First-principles data

| crystal | space group | case | theory | remark | result |
|---|---|---|---|---|---|
| amorphous TiO2 with 4.1 OH/nm² | - | reaction O-H* + Ru(EtCp)2 → O-Ru(EtCp)* + EtCpH (Ru(EtCp)2 = bis(ethylcyclopentadienyl)ruthenium) at a full inhibitor layer of ethanol (bound by EtOH + OH* → C2H5O* + H2O; 4.1 per nm²), less one molecule per cell,, 1.46 nm² supercell | optB88-vdW//r2SCAN+rVV10 | not checked against measurements; one patch of a glass that a learned potential made; the separated products may be too high | reaction energy (from the separated reactants to the separated products) 1.88 eV |
| amorphous MoO3 with 4.1 OH/nm² (model of the native oxide on Mo) | - | full inhibitor layer of 3-hexyne (bound by hexyne + H* → C6H11*), 1.46 nm² supercell, coverage of 2.7 molecules/nm² | optB88-vdW//r2SCAN+rVV10 | r2SCAN+rVV10 missed its lab check on layers' densities and losses; one patch of a glass that a learned potential made | mean reaction energy per molecule -1.85 eV; reaction energy of putting back the most weakly held molecule -1.76 eV |
| all-amorphous HfO2-on-In3GaZn2O8 stack | - | O atom (bonded to 1 H at 0.99 Å, 1 Ga at 2.08 Å, 1 In at 2.27 Å and 1 Hf at 2.33 Å; bonded to the added H; 2.0 Å into the amorphous In3GaZn2O8 from the interface) at N on O's site with added H (charge +3; spin moment 1 μB; 1.8 Å into the amorphous In3GaZn2O8 from the interface) in a stack | PBEsol ΔSCF on HSE06 geometries | atoms' shifts narrowly missed their lab check; one small model of the interface; includes a wider rearrangement of the stack; atoms move off their sites; a lower structure may be missing | initial-state part of the O 1s shift (relative to the same atom without the defect) 1.48 eV; final-state (screening) part of the O 1s shift (relative to the same atom without the defect) 0.55 eV |
| gaseous WHCl2⁻ | - | quintet, anion of: dichlorohydridotungsten | r2SCAN-D4//ωB97X-D3(BJ) | the triplet is spin-contaminated, so the true gap may differ much | electronic energy of the triplet relative to the quintet 0.46 eV |
| gas-phase dissociative ionization e⁻ + Si(NH2)(OMe)2 → Si(OMe)2 + NH2⁺ + 2 e⁻ | - | - | r2SCAN-D4//ωB97X-D3(BJ) | not checked against measurements | thermochemical threshold energy at 0 K 13.66 eV |
| hydrolysis of the Si-H bond of Si(GeH3)F2-H (SiGe cluster model) in water | - | 3 additional explicit water molecules, pure water, associative mechanism | B3LYP-D4/C-PCM | this method missed its lab check | Gibbs energy rise at 25 °C (between the two points that set ωB97M-V's barrier) 70.8 kJ/mol |
| pristine Cu(111) | - | reaction Ru(dmbd)(CO)3 → Ru(dmbd)(CO)2* + CO* (Ru(dmbd)(CO)3 = tricarbonyl(2,3-dimethylbutadiene)ruthenium) at a full inhibitor layer of acetic acid (bound by AcOH → C2H3O2* + ½ H2; 6.7 per nm²), 1.48 nm² supercell, gas pressure 10 Pa | transition-state theory on r2SCAN+rVV10 | not checked against measurements; a higher saddle may lie on the way; a surface atom is drawn up, over an unknown barrier; from a constrained structure, not a true saddle; with estimated vibrations | log10 of the prefactor of the reaction from the adsorbed state in s⁻¹ (250 °C) 11.1; log10 of the rate constant of the reaction from the adsorbed state in s⁻¹ (250 °C) -11.6 |
| hexagonal CdS | P63mc | I2 stacking fault on (0001), ε_⊥ = −3% (tension positive), energies as enthalpies at the resulting constant normal stress | HSE06 on r2SCAN geometries | - | step in an electron's potential energy across the fault (going towards the cation face) -0.115 eV |
| HfO2 | Pca21 | vacancy of Hf next to interstitial H, in its lowest form at each charge | HSE06 | not checked against measurements | transition level above valence band (-1/-3) 1.72 eV; pressure coefficient of the transition level's height above the valence band (-1/-3) 8 meV/GPa; pressure coefficient of the transition level's depth below the conduction band (-1/-3) 0 meV/GPa |
| m-HfO2 (space group P21/c) with substitutional Y at 3.12% and Sc at 3.12% of cation sites plus charge-compensating vacancies at 1.56% of O sites | - | relaxed lattice parameters and positions (zero stress), one Hf30YScO63 SQS, no configurational averaging | HSE06 | - | mean static permittivity (at fixed strain) 16.8; lowest principal static permittivity (at fixed strain) 14.4; middle principal static permittivity (at fixed strain) 17.3; highest principal static permittivity (at fixed strain) 18.6 |
| orthorhombic IrSi | Pnma | diffusion of interstitial oxygen | r2SCAN | not checked against measurements; one hop wasn't confirmed by a DFT saddle, so a barrier may be higher | migration barrier for diffusion in three dimensions (without zero-point energy) 1.09 eV; migration barrier for diffusion in three dimensions (with zero-point energy) 1.06 eV |
| hydroxylated monoclinic ZrO2(-111) surface (4.5 bridging OH/nm²) | - | surface O atom (bonded to Zr, and to Mo of the adsorbate; 0.8 Å above the adsorbate-free surface's top heavy atom) beside the adsorbed product of the step O-H* + MoO2Cl2 → O-MoO2Cl* + HCl, adsorbed at an areal density of 0.75/nm² | r2SCAN ΔSCF on r2SCAN+rVV10 geometries | its lab check passed, but had no case like this; the product may have lower forms | core-level O 1s binding energy (from the vacuum level of the adsorbate-free surface, calibrated to one measured line) 535.47 eV; core-level O 1s binding-energy shift (relative to the substrate's own line) 0.81 eV; initial-state part of the O 1s shift (relative to the substrate's own line) 0.98 eV; final-state (screening) part of the O 1s shift (relative to the substrate's own line) -0.17 eV |
| amorphous SiO2 with one OH group to six Si (modelled as Si36O75H6) | - | reaction Si-OH + H2O → Si-OH + H2O of one molecule with one Si-OH bond, at one 1.62 Å bond picked as typical, with the attacked Si bonded to 4 O, and the leaving O to 1 H and 1 Si at an angle of 118° to the bond, in the product | r2SCAN+rVV10 | the glass is a bond-switching model | distance from the attacked Si to the molecule's O 1.62 Å |
| rhombohedral ZnInGaO4 | R3m | Be_In defect | DD-RSH-CAM | a charge may not be stable; the carriers may be the host's own; the host's gap may be too wide; this method missed its lab check | transition level above valence band (+3/+2) 1.74 eV; transition level below conduction band (+3/+2) 2.72 eV |
| clean GaAs(110) | - | surface Ga atom (bonded to 3 As; 0.7 Å below the surface's top heavy atom; one of 6 alike) | PBEsol ΔSCF on r2SCAN+rVV10 geometries | its calibration, in a metal, may not carry over | core-level Ga 2p3/2 binding energy (from the vacuum level, calibrated to one measured line) 1121.93 eV |
| wurtzite GaN | - | diffusion of interstitial cobalt, path: the lowest for long-range travel within one plane, charge +2 | PBEsol | the supercell may bias an open shell's anisotropy; not checked against measurements | lowest principal value of the saddle's elastic dipole less the ground state's orientation average (positive if it expands the crystal) -0.8 eV; middle principal value of the saddle's elastic dipole less the ground state's orientation average (positive if it expands the crystal) 3.0 eV; highest principal value of the saddle's elastic dipole less the ground state's orientation average (positive if it expands the crystal) 11.0 eV |
| [Mn(NH3)2(H2O)4]3+ cation in aqueous media | - | high-spin octahedral, S = 2 | B3LYP-D4/C-PCM with 12 explicit outer waters | - | mean bond length from Mn to ammonia 2.027 Å; mean bond length from Mn to water 2.107 Å; number of hydrogen bonds donated to the outer waters 12; number of hydrogen bonds accepted from the outer waters 3 |
| Rh substituted at the Ta position in non-crystalline Ta39Al14N47 | - | site-averaged | RPBE on r2SCAN geometries | not checked against measurements; a learned potential made the glass; some hops don't start from their lowest state; sites were chosen for an easy hop of the host's atom | barrier to hop into a neighbouring Ta vacancy 1.39 eV |
| CH2C(C)CH2* dissociation into CH2CC* and CH2* on the Al-terminated θ-CuAl2(001) surface | - | - | harmonic transition-state theory on RPBE//rev-vdW-DF2 | the surface itself rearranges | log10 of the forward rate constant in s⁻¹ (200 °C) -3.6; log10 of the forward rate constant in s⁻¹ (300 °C) -0.6; log10 of the forward rate constant in s⁻¹ (400 °C) 1.5; log10 of the backward rate constant in s⁻¹ (300 °C, per site at unit coverages) -0.4 |
| In substituted at the Ta position in non-crystalline Ta36Si14N50 | - | site-averaged | PBEsol on r2SCAN geometries | not checked against measurements; a learned potential made the glass; only 1 site gave a value | substitution energy (against bulk In and bulk Ta) 2.71 eV |
| clean cobalt (0001) surface | - | ordered monolayer of the thiol C2H6S (R-SH → RS* + ½ H2, R = ethyl), 5.44 molecules/nm², 2 per cell | optB88-vdW on rev-vdW-DF2 geometries | not checked against measurements; uncertain by about 0.2 μB | change in the ferromagnetic slab's spin moment on coating -0.5 μB per molecule |
| a-InGaZnO (In:Ga:Zn = 1:3:2) | - | Zn atom (neighbours O at 2.02, 2.02, 2.08, 2.13 and 2.37 Å; nearest metal Ga at 2.81 Å), pristine, quenched model 5 | r2SCAN ΔSCF | not checked against measurements; a learned potential made the glass | core-level Zn 2p binding-energy shift (relative to its element's mean in the defect-free film) 0.35 eV |
| tetragonal PbTiO3 | P4mm | C_i defect, atoms exchanged with reservoirs of the pure elements | r2SCAN with HSE06 band edges | a lower state may be missing; not checked against measurements | formation energy with Fermi level in mid gap 2.72 eV; most stable charge with Fermi level in mid gap 4 e |
| hydroxylated (101) face of α-cristobalite (SiO2) bearing 4.9 Q³ silanols per nm² | - | etch step (*O)3SnF + HF(g) → (*O)2SnF2···*OH (HF adding across the Sn-O back bond; Sn in place of the reacting Si atom), 1.63 nm² surface cell | transition-state theory on HSE06-D3(BJ)//r2SCAN+rVV10 with a ωB97M-V cluster correction | r2SCAN+rVV10 missed its lab check on barriers | log10 of the rate of crossing the barrier in s⁻¹ (from the gas at 1 Torr, per free site, 250 °C) 4.4; log10 of the rate of crossing the barrier in s⁻¹ (from the gas at 1 Torr, per free site, 600 °C) 3.6 |
| substitutional O at the Si site 4.9 Å below the Ni/Si-terminated NiSi(111) surface | - | lattice parameters b < a < c, O moves off the lattice site on relaxation | rev-vdW-DF2 | a whole plane shifted sideways, so it may depend on the slab's size | height of O above the clean surface's top atoms -4.80 Å; displacement of O from the lattice site 0.96 Å; distance from O to the nearest Si 1.82 Å; distance from O to the nearest Ni 1.99 Å; Bader charge of O -1.42 e; largest displacement of a host atom 0.42 Å |
| P42/nmc tetragonal Hf0.5Zr0.5O2 containing 12.5% yttrium and 12.5% tantalum on the metal sites | - | relaxed lattice parameters and positions (zero stress), one Hf12Zr12Y4Ta4O64 SQS, no configurational averaging | r2SCAN | not checked against measurements | mean optical permittivity 4.85 |
| a-InGaZnO (In:Ga:Zn = 2:1:3) | - | In atom (bonded to 4 O; 3.60 Å from the defect) at interstitial H (charge -1; as H on metal; nearest metals Ga at 1.7 Å, Zn at 2.0 Å, Zn at 2.4 Å, Zn at 2.8 Å and Zn at 3.2 Å) | r2SCAN | such values missed their lab check, which had only other elements; a learned potential made the glass; usually not the lowest form at this charge; the sign means little, as η is near 1 | quadrupole coupling C_Q of ¹¹⁵In 209 MHz; field-gradient asymmetry η 0.99 |
| BPSG with an atomic ratio B:P:Si = 3:2:14 (modeled as Si28B6P4O75) | - | reaction Si-O + HF → Si-F + H-O of one molecule with one Si-O bond, at one 1.61 Å bond picked for a low product, with the attacked Si bonded to 4 O, and the leaving O to 1 B and 1 Si at an angle of 130° to the bond, with the molecule beside it, before it reacts | r2SCAN+rVV10 | the glass is a bond-switching model | Bader charge of the attacked Si 3.25 e; Bader charge of the leaving O -1.62 e; Bader charge of the molecule's F -0.80 e; Bader charge of the transferred H 0.76 e |
| first TS of Si-N bond scission by the OH⁻ ion in aqueous solution (Si(OH)3-NH2 cluster model of silicon nitride) | - | 4 further explicit waters, etchant at 1 mol/L, associative path; at this point: Si-O forms and H transfer | B3LYP-D4/C-PCM | - | Si-N distance (bond to the leaving group) 1.728 Å; magnitude of the imaginary frequency 144 cm-1; Si-O distance (forming bond) 2.450 Å; angle between the forming bond and the bond to the leaving group 80 degrees |
| amorphous Si2N2O (1.7 NH2/nm², 3.4 OH/nm², 3.4 NH/nm²) | - | reaction O-H* + SnCl4 → O-SnCl3* + HCl, 1.18 nm² supercell, gas pressure 10 Pa | transition-state theory on HSE06-D3(BJ)//r2SCAN+rVV10 | r2SCAN+rVV10 missed its lab check on sticking probabilities; its edge-sharing tetrahedra may be unusually reactive; one patch of a glass that a learned potential made; the slab has a lower form; with estimated vibrations | log10 of the net rate per site in s⁻¹, ignoring competing reactions (150 °C) 2.4; log10 of the net rate per site in s⁻¹, ignoring competing reactions (250 °C) 2.1; log10 of the net rate per site in s⁻¹, ignoring competing reactions (350 °C) 1.4; log10 of the net rate per site in s⁻¹, ignoring competing reactions (450 °C) 1.0 |
| pristine Mo(110) | - | full inhibitor layer of C6H6 (bound by C6H6 → C6H5* + ½ H2), 1.54 nm² supercell, coverage of 2.6 molecules/nm² | r2SCAN+rVV10 | - | diameter of the widest opening once the most weakly held molecule is removed 6.1 Å; fraction of the surface covered by the molecules' van der Waals spheres 0.85; diameter of the widest opening 1.6 Å; mean height of the molecules' top atoms above the surface 2.9 Å |
| c-BN | - | Ni_i defect, uncharged defects, concentration 1×10^20 cm^-3 | HSE06 (partly with r2SCAN force constants) + T-matrix and Boltzmann transport | the same calculation in r2SCAN missed its lab check | lattice thermal conductivity at 300 K (free paths limited by boundaries to 20 nm) 51.3 W/(m K); lattice thermal conductivity at 300 K (free paths limited by boundaries to 100 nm) 109 W/(m K); lattice thermal conductivity at 300 K (free paths limited by boundaries to 1000 nm) 161 W/(m K) |